## TiCoIn5 (P4/mmm)
r²SCAN results
remark: The state that began with all its spins parallel has lost its moments, and lies 43 meV per spin above this order in r2SCAN, which is far less than parallel spins do in the model. So its spins don't follow the model, and none of these values can be relied on
mean Co spin moment together with the spin it induces in its surroundings: 0.70 μ_B

## Sc2TiCo2 (Immm)
r²SCAN results
mean Ti spin moment together with the spin it induces in its surroundings: 0.45 μ_B
mean Co spin moment together with the spin it induces in its surroundings: 0.20 μ_B

## Nb3CrMn2 (P4/mmm)
r²SCAN results
mean Cr spin moment together with the spin it induces in its surroundings: 0.62 μ_B
mean Mn spin moment together with the spin it induces in its surroundings: 0.26 μ_B

## La2Sc2Mg15 (R-3m)
r²SCAN results
mean Sc spin moment together with the spin it induces in its surroundings: 0.72 μ_B

## Nb5Cr4Mn (P4/mmm)
r²SCAN results
mean Mn spin moment together with the spin it induces in its surroundings: 0.37 μ_B

## Mn(BH4)2 (I41/acd)
r²SCAN results
mean Mn spin moment together with the spin it induces in its surroundings: 4.96 μ_B

## Zr4MnZn3 (P4/mmm)
r²SCAN results
mean Mn spin moment together with the spin it induces in its surroundings: 1.8 μ_B

## NiPtCu2 (C2/m)
r²SCAN results
mean Ni spin moment together with the spin it induces in its surroundings: 0.33 μ_B

## Nb6MnRu (I4/mmm)
r²SCAN results
mean Mn spin moment together with the spin it induces in its surroundings: 1.59 μ_B

## Sr2AlTiS5 (Cmc21)
r²SCAN results
mean Ti spin moment together with the spin it induces in its surroundings: 1 μ_B

## Ti2Cr3Fe (R-3m)
r²SCAN results
mean Cr spin moment together with the spin it induces in its surroundings: 0.80 μ_B
mean Fe spin moment together with the spin it induces in its surroundings: 1.3 μ_B

## VFeCoZn (F-43m)
r²SCAN results
mean Fe spin moment together with the spin it induces in its surroundings: 2.14 μ_B
mean Co spin moment together with the spin it induces in its surroundings: 0.95 μ_B

## Zr4MnFe3 (P4/mmm)
r²SCAN results
mean Mn spin moment together with the spin it induces in its surroundings: 2.76 μ_B

## Y2MnCo2 (Immm)
r²SCAN results
mean Mn spin moment together with the spin it induces in its surroundings: 3.5 μ_B
mean Co spin moment together with the spin it induces in its surroundings: 0.69 μ_B

## MgV2O4 (Pbcm)
r²SCAN results
mean V spin moment together with the spin it induces in its surroundings: 1.84 μ_B

## Na2Ba6Cr2Ru2O17 (P63/mmc)
r²SCAN results
mean Cr spin moment together with the spin it induces in its surroundings: 0.98 μ_B
mean Ru spin moment together with the spin it induces in its surroundings: 2.8 μ_B

## NbVMn (Imma)
r²SCAN results
mean V spin moment together with the spin it induces in its surroundings: 0.61 μ_B
mean Mn spin moment together with the spin it induces in its surroundings: 1.15 μ_B

## V2MoCr (Imm2)
r²SCAN results
mean Cr spin moment together with the spin it induces in its surroundings: 1.12 μ_B

## La2CoZnC (P4/mmm)
r²SCAN results
mean Co spin moment together with the spin it induces in its surroundings: 1.25 μ_B

## Cu6CrO8 (Pm-3)
r²SCAN results
mean Cu spin moment together with the spin it induces in its surroundings: 0.75 μ_B
mean Cr spin moment together with the spin it induces in its surroundings: 2.05 μ_B

## ScHfFe2 (Fm-3m)
r²SCAN results
remark: With all its spins parallel, the crystal lies 12 meV per spin above this order in r2SCAN, which is far more than in the model. So its spins don't follow the model, and none of these values can be relied on
mean Fe spin moment together with the spin it induces in its surroundings: 1.1 μ_B

## VNi9Al2 (P4/mmm)
r²SCAN results
mean V spin moment together with the spin it induces in its surroundings: 0.15 μ_B

## ZrCo4Al (F-43m)
r²SCAN results
mean Co spin moment together with the spin it induces in its surroundings: 1.33 μ_B

## ScZrCo2Al (Imm2)
r²SCAN results
mean Co spin moment together with the spin it induces in its surroundings: 0.41 μ_B